SCAN predicts that a sheet of HSnPO3 (+2.25% uniaxial strain in its plane, at right angles to a shortest lattice vector) has an electron affinity of 1.85 eV.

DFT (PBE) predicts that Ge3O8Si in P2/m ((100)-plane biaxial strain: -1%) has a theoretical band gap of 1.95 eV.

DFT (r2SCAN) predicts that Ag3Fe in Fm-3m has a net moment of 0.78 μB per atom.

DFT (PBEsol) gives GaInSe2 in I222 a volume of 24.4 Å³ per atom.

DFT (PBEsol) gives Co6GePd2Si7 in Pm an energy of formation of -0.58 eV per atom.

EAM (force field) gives Au3Pd in I4/mmm (+0.75% uniaxial deformation along [001]) a volume of 16.4 Å³ per atom.

GW (G0W0 from PBE) predicts that 3R-MoS2 in R3m (+1.6% uniaxial strain along [11-20]) has a theoretical band gap of 1.11 eV.

DFT (PBEsol) gives a 2D form of arsenic(III) selenide (As2Se3) an energy of formation of -0.11 eV per atom.

hybrid DFT (HSE06) gives SrHfSe3 in Pm-3m a theoretical smallest direct gap of 1.470 eV.

DFT (PBE) predicts that O4SiSn in Cmmm (+1% uniaxial deformation along [100]) (remark: without LO-TO splitting) has a top optical phonon of 794 cm⁻¹.

DFT-LDA predicts that platinum diarsenide (PtAs2) in C2/c (in the unit cell of NiAs2) has a lowest optical phonon at the zone centre (negative if imaginary) of 41.90 cm⁻¹.

PBE+D3(BJ) gives In2PBr in R3m a hole mass (harmonic mean over directions) of 0.692 m_e, a shear modulus (Hill average) of 8.73 GPa, a Young's modulus (Hill average) of 23.08 GPa, an elastic constant C11 of 51.68 GPa and an elastic constant C12 of 21.79 GPa.

DFT (PBE) predicts that fluorite titania in Fm-3m has a Poisson's ratio (Hill average) of 0.350. Experimentally, TiO2 (P42/mnm) has a Poisson's ratio of 0.28 (296 K, purity 99.6%, sample density 4.01 g/cm3).

DFT (PBEsol) gives SSeZn2 in Cm a theoretical smallest direct gap of 1.581 eV.

PBEsol+D3(BJ) gives As3N5 in Imm2 (-2.4% biaxial strain in the (100) plane) a hole mass (harmonic mean over directions) of 1.295 m_e.

DFT (r2SCAN) gives In3La in Pm-3m a density of states within about 0.2 eV of the Fermi level of 0.499 states/eV per atom.

DFT (PBE) predicts that Al2GaN3 in Immm ((001)-plane biaxial strain: -1%) (remark: without LO-TO splitting) has a top optical phonon of 639 cm⁻¹.

DFT (PBE) predicts that HZO (HfZrO4) in P2_1/m (remark: doubtful: the differences between the cells may be largely numerical noise or rounding) has a mean electron mass of 0.88 electron masses.

DFT (PBEsol) predicts that Au4Zr3 in R-3 has a theoretical band gap of 0.00 eV.

DFT (PBE) predicts that titanium arsenide (TiAs) in Fm-3m has an energy of formation of -0.82 eV per atom. In the lab, TiAs (P63/mmc) shows a formation enthalpy of -149.7 kJ/mol, or -0.7758 eV/atom.

PET-MAD-S 1.6 (machine-learned potential) predicts that pyrite-type CdSe2 in Pa-3 has a volume of 24.8 Å³ per atom.

DFT-LDA predicts that Ag2O4SiZn in P-3m1 (remark: doubtful: it includes the strain energy of another functional's geometry) has an energy of formation of -1.18 eV per atom.

DFT-LDA gives GeO6Si2 in C222 ((001)-plane biaxial strain: +2%) a longest distance from Si to its first shell of neighbours of 1.616 Å and a strain normal to the (001) plane of -2.588 %.

MACE-MPA-0 (machine-learned potential) gives CoMo6Pt in Pm-3 a shear modulus (Hill average) of 77.82 GPa, a Young's modulus (Hill average) of 213.3 GPa, an elastic constant C11 of 436.9 GPa, an elastic constant C12 of 193.0 GPa, an elastic constant C44 of 57.15 GPa and a Poisson's ratio (Hill average) of 0.370.

WC gives MoN2Ti in Pmm2 a theoretical band gap of 0.00 eV.

DFT (PBEsol) gives vacancy-ordered double perovskite cesium hexabromopalladate a volume of 32.8 Å³ per atom.

DFT (r2SCAN) gives Cd2SSe2Zn in Cm ((100)-plane biaxial strain: -1%) a volume of 25.4 Å³ per atom.

CHGNet 0.3.0 (machine-learned potential) gives CuO2Sn in I4mm (remark: doubtful: it relaxed to a cell whose proportions differ from the given one's by over 8%) a volume of 17.7 Å³ per atom.

GLLB-SC predicts that Sr2ZnWO6 in Fm-3m (at 2 GPa) (remark: doubtful) has a mean electron mass of 2.15 electron masses.

DFT (r2SCAN) gives SeTe2Zn3 in P3m1 ((0001)-plane biaxial strain: -2%) a theoretical smallest direct gap of 1.120 eV.

SevenNet-l3i5 (machine-learned potential) predicts that MgO4Zn3 in Pm-3m has an energy of formation of -1.65 eV per atom.

DFT (PBE) predicts that GeBi2Ga2Se7 in P-3m1 has a density of states within about 0.4 eV of the Fermi level of 0.169 states/eV per atom.